Simulation summary

With HSE06, we obtain for CaMg(CO3)2 [R32] a calculated E_g (direct) of 7.25 eV. Calculations on Cu2MgO4 [C2/c] with r²SCAN yield a crystallographic density D_x of 4.59 g/cm^3, an energy above the lowest-energy combination of other phases of 40 meV per atom and a cohesive energy of the solid of 4.24 eV atom⁻¹. Calculations on BaTcSi [P4/nmm] with optB86b-vdW yield a crystallographic density D_x of 6.00 g/cm^3, an energy above the lowest-energy combination of other phases of 112 meV per atom and an electronic DOS g(E_F) of 1.29 per eV per atom. With PBE, we obtain for Lu2In2Hf3O12 [P1] a total magnetic moment per atom of 0.0 Bohr magnetons per atom. Calculations on PbSiSe3 [P21/c] with r2SCAN+rVV10 yield a crystallographic density D_x of 5.62 g/cm^3, an energy above the lowest-energy combination of other phases of 22 meV per atom and a cohesive energy of the solid of 3.76 eV atom⁻¹. Calculations on AgBiS2 [Fd-3m] with r²SCAN yield an ion-clamped dielectric constant (r²SCAN) of 13.89. With HSE06, we obtain for K2S2O7 [Imm2] a calculated band gap E_g of 6.7 eV. With r²SCAN, we obtain for ThOsPN [P4/nmm] (non-spin-polarized) a formation energy of -1.3 eV atom⁻¹.